Calculated properties

Crystal & Space group & Case & Method & Remark & Result \\
\hline
MnMgO$_{3}$ ilmenite & - & - & r²SCAN+U and HSE06 & - & strongest infrared line 504 cm-1; strongest infrared line's intensity 2395 km/mol; total infrared intensity 4135 km/mol; highest polar longitudinal frequency 746 cm-1 \\
Bi$_{2}$Ba$_{4}$O & I4mm, no. 107 & - & r²SCAN+SOC & The undoped crystal's own electrons and holes change the coefficient by 10 μV/K or more up to 10¹⁸ per cm³ at 600 K and up to 10¹⁹ at 900 K, and the second set's often at heavier doping and lower temperature too. Those values hang on the gap, and on giving electrons and holes the same relaxation time. r2SCAN usually makes a gap too narrow. HSE06 gives these bands a gap of 0.49 eV & undoped Seebeck coefficient (a, 300 K) 100 μV/K; undoped Seebeck coefficient (a, 600 K) 69 μV/K; undoped Seebeck coefficient (a, 900 K) 49 μV/K; undoped Seebeck coefficient (c, 300 K) -330 μV/K; undoped Seebeck coefficient (c, 600 K) -284 μV/K; undoped Seebeck coefficient (c, 900 K) -248 μV/K \\
Al$_{2}$SrGe$_{2}$ & P-3m1, no. 164 & mobile holes (h⁺) & r²SCAN+SOC & The undoped crystal's own electrons and holes change the coefficient by 10 μV/K or more up to 10²⁰ per cm³ at 300 K, up to 10²⁰ at 600 K and up to 10²⁰ at 900 K, and the second set's often at heavier doping and lower temperature too. Those values, of which some even have their sign reversed, hang on the overlap, and on giving electrons and holes the same relaxation time. r2SCAN can close a real gap. HSE06 gives these bands no gap & highest power factor over relaxation time (300 K) 4.2 ×10¹⁰ W/(m K² s); highest power factor over relaxation time (600 K) 15 ×10¹⁰ W/(m K² s); highest power factor over relaxation time (900 K) 28 ×10¹⁰ W/(m K² s) \\
InSbS & Cm, no. 8 & - & r²SCAN+rVV10 & - & nearest neighbours (In–S) 2.48 Å; nearest neighbours (Sb–Sb) 2.82 Å \\
NASICON-type KHf$_{2}$P$_{3}$O$_{12}$ & - & - & r2SCAN meta-GGA & - & rms displacement at 298 K (O, c) 0.115 Å; rms displacement at 298 K (O, perpendicular to c) 0.118 Å \\
rutile stannic oxide & - & conduction electrons & r²SCAN+SOC & - & Seebeck coefficient at 900 K (doping 1e+18 per cm³) -444 μV/K; Seebeck coefficient at 900 K (doping 1e+19 per cm³) -251 μV/K; Seebeck coefficient at 900 K (doping 1e+20 per cm³) -93 μV/K \\
half-Heusler titanium cobalt antimonide & F-43m, no. 216 & - & r2SCAN meta-GGA & - & isochoric specific heat at 298 K 0.299 J/(g K) \\
Ga$_{3}$InO$_{6}$ & P-1, no. 2 & In(3d) photoemission peak, reference: indium, in space group 139 & r2SCAN meta-GGA & - & binding energy from the valence band top 442.42 eV; binding energy shift -1.48 eV; initial state part of the shift -3.33 eV; screening part of the shift 1.85 eV \\